Within DFT-PBE, ScNbO₄ (space group C2/c) is found to have a mean distance from Nb to its 4 nearest neighbours of 1.901 Å.
Nb₄SiGe₂Sn₃ (space group Imm2) was studied in DFT-PBEsol, where its mean distance from Nb to its 4 nearest neighbours equals 2.573 Å.